Crystal	Symmetry	Theory	Calculated band-gap energy [eV]
TaSnS3Se	P3m1	LAK	0.00